PBE gives Zn5SSe3Te [Imm2] (remark: doubtful: it includes the strain energy of another functional's geometry) an E<sub>f</sub> of -0.58 eV/atom.

PET-OMat-S (machine-learned potential) gives Fe<sub>4</sub>Co [C2/m] an E<sub>f</sub> of 0.09 eV/atom.

PBE predicts that Sc<sub>2</sub>Al<sub>2</sub>SiO<sub>8</sub> [C2/m] (remark: doubtful: it includes the strain energy of another functional's geometry) has an E<sub>f</sub> of -3.01 eV/atom.

MACE-MPA-0 (machine-learned potential) gives Na4SeSO8 [F222, no. 22] an E<sub>f</sub> of -1.73 eV/atom.

PBE+D3(BJ) gives VSSe [P3m1] an E<sub>f</sub> of -0.84 eV/atom.

PET-MAD-S 1.6 (machine-learned potential) gives Mg6SeS5 [P31m] an E<sub>f</sub> of -1.64 eV/atom.

PBEsol gives GaAlB<sub>3</sub>N<sub>5</sub> [R3m] an E<sub>f</sub> of -0.89 eV/atom.

PET-OMat-S (machine-learned potential) predicts that Nb<sub>6</sub>BiSb [Pm-3] has an E<sub>f</sub> of -0.10 eV/atom.

PET-MAD-S 1.6 (machine-learned potential) gives a sheet of In3GaS4 an E<sub>f</sub> of -0.71 eV/atom.

PBEsol gives PdNiGe<sub>2</sub> [Pmn2<sub>1</sub>] an E<sub>f</sub> of -0.41 eV/atom.

PBE predicts that LaZn<sub>3</sub>O<sub>4</sub> [P-43m] has an E<sub>f</sub> of -1.87 eV/atom.

PBEsol gives V<sub>2</sub>W<sub>3</sub> [C2/m] an E<sub>f</sub> of -0.07 eV/atom.

PBEsol predicts that ZrVC2 [P4/mmm] has an E<sub>f</sub> of -0.51 eV/atom.

rev-vdW-DF2 gives a two-dimensional (2D) nanosheet of HfZr<sub>3</sub>Se<sub>8</sub> [P-3m1] (1 layer thick) (remark: doubtful: it includes the strain energy of another functional's geometry) an E<sub>f</sub> of -1.30 eV/atom.

PBEsol predicts that TiO<sub>2</sub> [Pnma] has an E<sub>f</sub> of -3.11 eV/atom. When TiO2 (rutile, P42/mnm) is measured, the formation enthalpy is -3.27 eV/atom (298 K).

PET-OMAD-S+D3(BJ) (machine-learned potential) predicts that a sheet of InGaSSe [Cm] (1 layer) has an E<sub>f</sub> of -0.46 eV/atom.

MACE-MPA-0+D3(BJ) (machine-learned potential) gives In<sub>2</sub>TeSe [R3m] an E<sub>f</sub> of -0.37 eV/atom.

MACE-MPA-0+D3(BJ) (machine-learned potential) predicts that a sheet of claudetite (As2O3) [P21/c] (1 layer) has an E<sub>f</sub> of -1.29 eV/atom.

AM05 predicts that wurtzite-derived ZnSiN<sub>2</sub> (remark: doubtful: it includes the strain energy of another functional's geometry) has an E<sub>f</sub> of -0.95 eV/atom.

PBE predicts that In<sub>4</sub>AsSb<sub>3</sub> [Amm2] has an E<sub>f</sub> of -0.13 eV/atom.

LDA predicts that Ni<sub>2</sub>P [P-62m] (remark: doubtful: it includes the strain energy of another functional's geometry) has an E<sub>f</sub> of -0.54 eV/atom. In experiments on it, the formation enthalpy is -44 kcal/mol (298 K).

MACE-MPA-0 (machine-learned potential) gives GaIn<sub>3</sub>O<sub>6</sub> [R3] an E<sub>f</sub> of -1.77 eV/atom.

WC predicts that a two-dimensional (2D) nanosheet of 2H-TaS<sub>2</sub> (1 layer thick) (remark: doubtful: it includes the strain energy of another functional's geometry) has an E<sub>f</sub> of -1.11 eV/atom.

PBE predicts that ScIn<sub>3</sub>Te<sub>4</sub> [I-42m] (remark: doubtful: it includes the strain energy of another functional's geometry) has an E<sub>f</sub> of -0.47 eV/atom.